Simulation summary

r2SCAN meta-GGA run on LiCdPSe4 in I-4, (100)-oriented surface, 9.3 Å thick film finished: VBM depth below vacuum = 6.07 eV
DFT (PBEsol) run on Mg2CuInS4 in I-42m, (100)-oriented surface, 11.2 Å thick film finished: VBM depth below vacuum = 5.02 eV
WC run on AlBNP in P3m1, (11-20)-oriented surface, 6.3 Å thick film finished: VBM depth below vacuum = 5.32 eV
r2SCAN meta-GGA run on UBi2O6 in P-3m1, (10-11)-oriented surface, 9.5 Å thick film finished: VBM depth below vacuum = 6.13 eV
DFT (PBEsol) run on yttrium fluoroselenide (YSeF) in P63/mmc, (11-20)-oriented surface, 3.9 Å thick film finished: VBM depth below vacuum = 6.42 eV
HSE06+D3 run on HfZr2S6 in P-31m, two-dimensional crystal, 2-layer-thick film finished: VBM depth below vacuum = 7.05 eV
SOGGA run on BeZnGe2As4 in I-4, (100)-oriented surface, 13.8 Å thick film finished: VBM depth below vacuum = 5.00 eV
HSE06 hybrid DFT run on cobalt antimonate (CoSb2O6) in P-31m, (10-11)-oriented surface, 9.4 Å thick film (remark: not the ground state) finished: VBM depth below vacuum = 7.98 eV
HISS+SOC run on Ba2Cu2Cd2S5 in C2/m, (100)-oriented surface, 13.2 Å thick film finished: VBM depth below vacuum = 4.71 eV
r²SCAN+D3(BJ)-ATM run on YCuOSe in P4/nmm, (100) surface, 3.8 Å film finished: VBM depth below vacuum = 4.17 eV
MS0 run on Li2SeI6 in R-3, two-dimensional crystal, 1-layer finished: VBM depth below vacuum = 6.61 eV
r2SCAN meta-GGA run on GaAl4N2As3 in R3m, (11-20)-oriented surface, 5.5 Å thick film (remark: doubtful: the cells may differ in a second way, such as a distortion that only some of them made, so their differences needn't come from the stated change) finished: VBM depth below vacuum = 5.33 eV
rev-vdW-DF2 run on NbS2H in R3m, two-dimensional crystal, 4-layer-thick film (remark: doubtful) finished: VBM depth below vacuum = 6.23 eV
HSE12s run on CrSeI in P21/m, two-dimensional crystal, 1-layer finished: VBM depth below vacuum = 5.97 eV
MS-PBEl run on SrGa2Si2 in P-3m1, (11-20)-oriented surface, 4.2 Å thick film finished: VBM depth below vacuum = 3.84 eV
HSE06 hybrid DFT run on Ba2Si3O8 in P21/c, (001) surface, 13.9 Å film finished: VBM depth below vacuum = 4.39 eV
HSEsol run on K2SnBr4 in C2/m, (100)-oriented surface, 18.6 Å thick film finished: VBM depth below vacuum = 5.61 eV
HSE06 hybrid DFT run on nickel dioxide (NiO2), Cl substituting for O (Cl_O) in a sheet, on 1 of 24 sublattice sites (remark: doubtful) finished: VBM depth below vacuum = 8.20 eV
r²SCAN+rVV10 run on PdSeO3, neutral Pd-on-Se antisite in a sheet, 40-atom cell (remark: doubtful) finished: VBM depth below vacuum = 5.11 eV
rSCAN run on WMoS4, two-dimensional crystal finished: VBM depth below vacuum = 6.09 eV
r²SCAN+D3(BJ)-ATM run on Zn2SnSiN4 in Pmn21, (010)-oriented surface, 11.2 Å thick film finished: VBM depth below vacuum = 5.40 eV
HSE06 hybrid DFT run on LiRhS2 in P-3m1, (10-10)-oriented surface, 6.2 Å thick film finished: VBM depth below vacuum = 6.30 eV
HSE06+D3(BJ) run on Ga2SeS in Pm, two-dimensional crystal, 2-layer-thick film finished: VBM depth below vacuum = 6.19 eV
BLYP run on B4CO4, film with its surfaces parallel to the (110) planes, slab thickness of about 12 Å, indexed in the ordered cell, O atoms nearest the surface replaced with S finished: VBM depth below vacuum = 5.86 eV